amorphous indium gallium zinc oxide with an atomic ratio of In:Ga:Zn = 1:2:1, In atom (bonded to 6 O; 2.79 Å from the defect) at an O vacancy holding two H (charge +2; as one H on metal and a hydroxyl; the missing O was bonded to 2 Ga and 1 Zn; nearest metals Ga at 1.6 Å, Zn at 2.7 Å, Ga at 2.8 Å, Ga at 2.8 Å and Ga at 3.1 Å) by r2SCAN meta-GGA (remark: not checked against measurements; a learned potential made the glass; without the cell's charged background, about 0.2 eV higher per unit of positive charge; with the core hole its sign may differ) -> In 1s XPS binding energy shift (initial-state approximation) referenced to the mean of all In sites in the defect-free film 0.23 eV, In 1s binding energy shift in the initial-state approximation, relative to the same atom without the defect 0.54 eV
a-InGaZnO₄ with OH coverage of 6.9 nm⁻², F atom (in F4Mo; bonded to Mo, and to Ga of the surface) of the adsorbed product of the step O-H* + O-MoF5* → (O)2MoF4* + HF (earlier: MoF6 binds at O-H and loses F as HF), coverage 0.86 per nm² by PBEsol ΔSCF on r2SCAN+rVV10 geometries (remark: not checked against measurements; one small patch, and a learned potential made the glass; the surface is metastable, as it has a lower form; the product may have lower forms) -> F 1s BE shift (reference: F attached to Mo in MoF₆ vapor) -2.85 eV
Cu₃Sn (space group Pmmn), D0a structure, axes b < c < a, in shear on (010) along [001], other stresses relaxed by DFT (PBEsol) (remark: the same calculation in r2SCAN missed its lab check) -> τ_ideal (true shear stress, first peak) 4.86 GPa
aqueous Si(OH)₂F-CH₂SiH₃ + H₃PO₄ reaction (Si-C cleavage, SiC or SiCO cluster model), 3 further explicit waters, etchant at 1 mol/L, associative path by LC-ωPBE-D3(BJ)/SMD//B3LYP-D4 (remark: this method missed its lab check) -> complexation free energy at 25 °C (reactant complex minus separated reactants) 25.1 kJ/mol, G(TS1) − G(separated reactants) for Si–O formation at 25 °C 45.6 kJ/mol, G_rel of the intermediate (adduct, 25 °C, separated reactants as reference) 41.5 kJ/mol, Gibbs free energy change from the separate reactants to transition state 2 (Si–C bond rupture with 2 H transfers) at 25 °C 158.3 kJ/mol, product-complex free energy at 25 °C, referenced to the free reactants -48.2 kJ/mol
BAs (F-43m) with C on 1.56% of the As sites (5.7×10²⁰ cm⁻³), periodic array of neutral dopants, at the undoped r2SCAN lattice, no spin-orbit coupling by r2SCAN meta-GGA (remark: not checked against measurements) -> Fermi level depth below the valence band maximum (undoped host, rigid-band approximation, same hole concentration) 0.252 eV, rigid-band density of states at the Fermi level of the undoped host at the same hole concentration 3.5e+21 per eV per cm³
ferroelectric lithium metaniobate, rhodium at the lithium position, in the growth that favours it most, with chemical potentials relative to the elements of 0 eV for Rh and -3.02 eV for Li by r2SCAN with HSE06 band edges (remark: not checked against measurements) -> E_f(q = +4, E_F = E_VBM) -8.62 eV, E_f(q = +3, E_F = E_VBM) -7.28 eV, E_f(q = +2, E_F = E_VBM) -5.52 eV, E_f(q = +1, E_F = E_VBM) -1.70 eV, E_f(q = 0, E_F = E_VBM) 2.02 eV, E_f(q = -1, E_F = E_VBM) 6.46 eV
gaseous Ge(SH)4, name: tetrakis(sulfanyl)germane by binary-encounter-Bethe (BEB) theory on G0W0 levels//ωB97X-D3(BJ) (remark: not checked against measurements) -> energy of the electron-impact ionisation cross-section maximum 60 eV
SiO₂ on the {0001} faces of 4H-SiC, Si atom (bonded to 3 C at 1.87 to 2.01 Å; 1.8 Å from the defect's centre; 3.5 Å into the 4H-SiC from the interface at the Si face (0001) of 4H-SiC) at a C vacancy (charge 0; 3.8 Å into the 4H-SiC from the interface at the Si face (0001) of 4H-SiC) in a stack by HSE06 hybrid DFT (remark: one small model of the interface) -> ground-state intrinsic atomic orbital charge q_IAO of Si 0.79 e